We ran transition-state theory on HSE06-D3(BJ)//r2SCAN+rVV10 on the reaction N-H* + HfCp2Cl2 → N-Hf(C5H5)2Cl* + HCl (HfCp2Cl2 = dichlorobis(cyclopentadienyl)hafnium) at a full inhibitor layer of acetic acid (bound by AcOH + NH2* → C2H3O2* + NH3; 4.3 per nm²), less one molecule per cell, on amorphous Si3N4 with 4.3 NH2 and 4.3 NH per nm² (1.16 nm² cell, gas at 10 Pa) (remark: not checked against measurements; a spectator ligand has slipped on or left its metal; its edge-sharing tetrahedra may be unusually reactive; one patch of a glass that a learned potential made; the slab has a lower form; with estimated vibrations) and found that its log10 of the net rate per site in s⁻¹ at 150 °C, for this reaction in the absence of competing ones is -27.0, its log10 of the net rate per site in s⁻¹ at 250 °C, for this reaction in the absence of competing ones is -22.3 and its log10 of the net rate per site in s⁻¹ at 350 °C, for this reaction in the absence of competing ones is -19.1.
We ran transition-state theory on optB88-vdW//r2SCAN+rVV10 on the reaction [C5H15N2Si]* + Ru(tmm)(CO)3 → [C5H15N2Si]Ru(tmm)(CO)2* + CO (Ru(tmm)(CO)3 = tricarbonyl(trimethylenemethane)ruthenium) at a full inhibitor layer of tris(dimethylamino)(methyl)silane (bound by SiMe(NMe2)3 + H* → SiC5H15N2* + C2H7N; 1.4 per nm²) on a-SiO2 slab with 4.1 surface OH per nm² (at a gas pressure of 10 Pa, in a 1.45 nm² simulation cell) (remark: not checked against measurements; an unconfirmed saddle; one patch of a glass that a learned potential made; the slab has a lower form; with estimated vibrations) and found that its log10 of the net rate per site in s⁻¹ at 150 °C, for this reaction in the absence of competing ones is -15.9, its log10 of the net rate per site in s⁻¹ at 250 °C, for this reaction in the absence of competing ones is -13.2 and its log10 of the net rate per site in s⁻¹ at 350 °C, for this reaction in the absence of competing ones is -11.3.